Compound & Space group & System & Functional & Remark & Result \\
\hline
third transition state in the aqueous cleavage of the Si-N bond of Si(OSiH3)3-NHSiH3 (a cluster model of silicon oxynitride) by H2F3⁻ & - & 3 further explicit waters, etchant at 1 mol/L, associative path; at this point: Si-N breaks & B3LYP-D4/C-PCM & - & interatomic distance r(Si-N) for the bond to the departing group 2.495 Å; imaginary-mode frequency ν$_{i}$ (magnitude) 152 cm^-1 \\
the gas-phase ligand exchange SiBr4 + Ga(CH3)3 → SiBr3CH3 + Ga(CH3)2Br & - & - & PW6B95-D3(BJ)//ωB97X-D3(BJ) & not checked against measurements & ΔH‡(298 K) relative to separated reactants on the singlet surface 94.2 kJ/mol \\
H$_{2}$O* dissociation to OH* + H* on (CH$_{3}$)$_{3}$CN/Mo(321) with 3.0 (CH$_{3}$)$_{3}$CN species/nm² & - & slab cell with a surface area of 1.67 nm² & RPBE//rev-vdW-DF2 & the layer has a lower arrangement that the search missed; counts from the reactant's rearranged layer; the top may be too high, as its layer is in a higher form than the reactant's; the search may have missed a lower arrangement of the layer; any barrier to entering the layer is left out & transition-state energy referenced to the vapor-phase reactant 0.58 eV \\
amorphous TaC with one added K atom & - & relaxed from the largest voids, site-averaged & r2SCAN meta-GGA & not checked against measurements; a learned potential made the glass; an estimate, as the glass settled further at some sites; the glass settled further at some sites & formation energy in the K-rich limit (bulk K reference) 2.31 eV \\
unsupported 6-cation-layer HfO$_{2}$ (001) slab cleaved from the antipolar Pbca phase & - & (hkl) on the 10.0 × 5.2 × 5.0 Å cell, no adsorbates, 1 Ti replacing Hf per 52 Å² in-plane cell, dopants in the mid-film layers & one-shot HSE06 on r2SCAN+rVV10 orbitals and geometries & not checked against measurements & energy to dissolve rutile TiO$_{2}$ in the host and precipitate monoclinic HfO$_{2}$ 0.397 eV per Ti \\
hexagonal lanthana & - & (Y$_{\mathrm{La}}$–Al$_{\mathrm{La}}$) defect complex, charge +1, spin 1/2, about C1 symmetry, nucleus: Al with 4 O at 1.80 to 1.81 Å, part of the defect, 3.58 Å from the atom with the most spin & DD-PBE0 on HSE06 geometries & a lower, rearranged state exists & ²⁷Al quadrupolar coupling constant 8.39 MHz; net spin within the atom's Voronoi cell -0.001 electrons \\
second intermediate formed when OH⁻ cleaves the Si-Si bond of SiH(SiH$_{3}$)$_{2}$-SiH$_{3}$ (cluster model of silicon) in water & - & 1 further explicit water, etchant at 1 mol/L, associative path; at this point: with the bond broken and a new group on the center & ωB97M-V/SMD//B3LYP-D4 & - & Si–Si(leaving group) Wiberg bond index 0.03; IAO-derived charge of the silicon center 0.67 e; IAO charge q(Si) of the leaving atom -0.24 e; WBI(Si–O, new bond) 0.76 \\
amorphous In-Ga-Zn-O (In:Ga:Zn = 1:3:6) & - & Ga atom (bonded to 4 O; 3.86 Å from the defect) at an O vacancy holding one H (charge +1; as H on metal; the missing O was bonded to 4 Zn; nearest metals Zn at 2.0 Å, Zn at 2.0 Å, Zn at 2.9 Å, Zn at 2.9 Å and Zn at 3.3 Å) & HSE06 on r2SCAN geometries & such values missed their lab check; a learned potential made the glass & quadrupole interaction constant C_Q of the ⁷¹Ga nucleus -16.1 MHz \\
carbon & Fd$\bar{3}$m, No. 227 & (Al$_{\mathrm{C}}$–Al$_{\mathrm{C}}$) defect complex, energetically preferred configuration in each charge state & DD-r2SCAN & - & relaxation volume in charge state 0 16.2 Å3; formation energy sensitivity to equibiaxial tensile strain in the (001) plane for the defect with charge 0, ∂E$_{form}$/∂ε -849 meV/%; strain derivative of the defect formation energy for uniaxial stress along [110] (tensile strain positive), charge state 0, minimum over defect orientations -564 meV/%; strain sensitivity of the defect formation energy under [110] uniaxial tensile stress, signed maximum over orientations (q = 0) -276 meV/% \\
wurtzite AlN & P63mc & Sc on Al's site next to a vacancy of N, charge 0, spin 1/2, about Cs symmetry, nucleus: Al with 3 N at 1.89 to 1.92 Å, 2.99 Å from the atom with the most spin, mean of 2 alike & DD-PBE0 on HSE06 geometries & - & net spin within the atom's Voronoi cell 0.160 electrons \\
monoclinic hafnia & - & point defect Sc$_{\mathrm{Hf}}$, charge +1, spin 1, about C1 symmetry, nucleus: O with 3 Hf at 2.04 to 2.14 Å, 2.71 Å from the atom with the most spin & r2SCAN on HSE06 geometries & a lower, rearranged state exists; in a test radical the isotropic part was over 25% off the all-electron value & isotropic part of the ¹⁷O hyperfine tensor -4.45 MHz; A$_{dip}$(¹⁷O) (A∥ = A$_{iso}$ + 2A_dip) -4.46 MHz \\
reaction HI* → H* + I* on Al/Cu-terminated η2-CuAl(001) (axes b < c < a) & - & - & RPBE//rev-vdW-DF2 & not checked against measurements & ΔE of reaction with adsorbates at infinite separation -1.68 eV \\